AlI2* on Cu(111) by rev-vdW-DF2 → shortest bond from adsorbate Al to surface Cu 2.44 Å, shortest bond from adsorbate I to surface Cu 2.75 Å, longest Al-I bond length within the adsorbate 2.89 Å
Al(CH3CH(CH2)CH3) adsorbed on Al-terminated θ-CuAl2(001) by rev-vdW-DF2 → shortest bond from adsorbate Al to surface Cu 2.48 Å, shortest bond from adsorbate Al to surface Al 2.67 Å, Al-C bond length within the adsorbate 2.01 Å, longest C-C bond length within the adsorbate 1.54 Å